DFT results

Th$_{2}$GeTe in No. 166, (10$\bar{1}$7) surface plane by PBEsol => specific surface energy 1.0 J/m^2
Mg$_{3}$CdO$_{4}$ in No. 65 by DD-r2SCANH with spin-orbit coupling => DD-r2SCANH minimum direct gap minus fundamental gap 0.25 eV
CdBeSe$_{2}$ in No. 122 by a search for surface states (r2SCAN+rVV10) (remark: may differ on a face or cut of like energy) => calculated part of the energy gap E$_{g}$ taken up by surface states 0.00 eV, calculated energy by which filled surface states extend into the bandgap 0.00 eV, calculated in-gap extent of unoccupied surface states below the bulk CBM 0.00 eV
Ba$_{3}$P$_{2}$Te$_{6}$ in No. 167, (10$\bar{1}$4) surface plane by r2SCAN => specific surface energy 0.2 J/m^2
RhAl$_{2}$ in No. 139 by r2SCAN => compression modulus 170 GPa
BiO2 in C2/c, (110) surface by r2SCAN (remark: may be polar) => specific surface energy 1.1 J/m^2
MgAg$_{6}$Al$_{2}$ in No. 71, (310) surface plane by the study of adsorption in HSE06 (starting from r2SCAN's structures) => E$_{ad}$ of O using HSE06 0.34 eV
CuHg in P4/nmm, (101) surface by r2SCAN => specific surface energy 0.5 J/m^2
Ba$_{8}$Sr$_{7}$Hg(O$_{2}$)$_{16}$ in No. 1 by r2SCAN => compression modulus 73 GPa
Ca$_{4}$La$_{4}$IrPd$_{31}$Al$_{8}$ in No. 47 by r2SCAN (remark: the magnetic order is undecided) => net spin moment 0.0 μ_B/atom
Ruddlesden-Popper Ba2ZrO4 in I4/mmm, (001) surface by r2SCAN => ionization potential (IP) 3.9 eV
Cu$_{16}$Cd$_{7}$PdSi$_{8}$Te$_{8}$S$_{24}$ in No. 8 by HSE06 => net spin moment 0.0 μ_B/atom